First-principles data

Within DFT (r2SCAN), Co7Mg4P6 [Im-3m, cubic] is found to have a permittivity at 633 nm (ε1) of 4.9 and a permittivity at 633 nm (ε2) of 23. Pt5Zn [Cmmm, orthorhombic] was studied in DFT (r2SCAN), where its permittivity at 633 nm (ε1) equals -18 and its permittivity at 633 nm (ε2) equals 29. MoTaVW [F-43m, cubic] was studied in DFT (r2SCAN), where its permittivity at 633 nm (ε1) equals 2.4 and its permittivity at 633 nm (ε2) equals 22. Al4Au3Ba2Si [P-4m2, tetragonal] was studied in DFT (r2SCAN), where its permittivity at 633 nm (ε1) equals -4.8 and its permittivity at 633 nm (ε2) equals 18. Ag6SrY5 [Cmmm, orthorhombic] was studied in DFT (r2SCAN), where its permittivity at 633 nm (ε1) equals -3.6 and its permittivity at 633 nm (ε2) equals 5.0. Within DFT (r2SCAN), InLaMgY [F-43m, cubic] is found to have a permittivity at 633 nm (ε1) of 1.7 and a permittivity at 633 nm (ε2) of 25. Within DFT (r2SCAN), BiS4Sc6 [Cmcm, orthorhombic] is found to have a permittivity at 633 nm (ε1) of -6.9 and a permittivity at 633 nm (ε2) of 8.7. BGeTa2 [P63/mmc, hexagonal] was studied in DFT (r2SCAN), where its permittivity at 633 nm (ε1) equals 6.0 and its permittivity at 633 nm (ε2) equals 18. Within DFT (r2SCAN), Cu4Ge3InY2 [P-4m2, tetragonal] is found to have a permittivity at 633 nm (ε1) of 4.0 and a permittivity at 633 nm (ε2) of 19. Within DFT (r2SCAN), B2Mg2Rh5Ti [P4/mbm, tetragonal] is found to have a permittivity at 633 nm (ε1) of 6.8 and a permittivity at 633 nm (ε2) of 17. Ag4Au3Ge [Immm, orthorhombic] was studied in DFT (r2SCAN), where its permittivity at 633 nm (ε1) equals -17 and its permittivity at 633 nm (ε2) equals 14. SmGaSb2 [C2221] was studied in r²SCAN+rVV10, where its permittivity at 633 nm (ε1) equals 6.6 and its permittivity at 633 nm (ε2) equals 17. Ag3Cd4 [Immm] was studied in DFT (r2SCAN), where its permittivity at 633 nm (ε1) equals -17 and its permittivity at 633 nm (ε2) equals 16. Within DFT (r2SCAN), Hf4Mn3Ru [P4/mmm] is found to have a permittivity at 633 nm (ε1) of 5.4 and a permittivity at 633 nm (ε2) of 19. Within DFT (r2SCAN), EuZrAs2 [R-3m] is found to have a permittivity at 633 nm (ε1) of 6.6 and a permittivity at 633 nm (ε2) of 13. Within DFT (r2SCAN), LaPdP [P-6m2] is found to have a permittivity at 633 nm (ε1) of 9.6 and a permittivity at 633 nm (ε2) of 26. Within r²SCAN+rVV10, BrHg2Tl [Cmcm, orthorhombic] is found to have a permittivity at 633 nm (ε1) of 18 and a permittivity at 633 nm (ε2) of 4.4. Hf2RhTi [P4/mmm, tetragonal] was studied in DFT (r2SCAN), where its permittivity at 633 nm (ε1) equals -4.4 and its permittivity at 633 nm (ε2) equals 26. Within DFT (r2SCAN), LiP2PdSr [I-4m2, tetragonal] is found to have a permittivity at 633 nm (ε1) of 6.1 and a permittivity at 633 nm (ε2) of 8.5. Mg2Ni3Sn3 [P63/mcm, hexagonal] was studied in DFT (r2SCAN), where its permittivity at 633 nm (ε1) equals -6.4 and its permittivity at 633 nm (ε2) equals 27. CoNiPt2 [Pmmm, orthorhombic] was studied in DFT (r2SCAN), where its permittivity at 633 nm (ε1) equals -11 and its permittivity at 633 nm (ε2) equals 28. Within DFT (r2SCAN), InMnNiRh [F-43m, cubic] is found to have a permittivity at 633 nm (ε1) of -2.5 and a permittivity at 633 nm (ε2) of 15. Within DFT (r2SCAN), B7RhSc3 [Cmcm, orthorhombic] is found to have a permittivity at 633 nm (ε1) of 7.8 and a permittivity at 633 nm (ε2) of 16. Within DFT (r2SCAN), Al3Ir2PdY3 [P-62m, hexagonal] is found to have a permittivity at 633 nm (ε1) of -2.3 and a permittivity at 633 nm (ε2) of 13.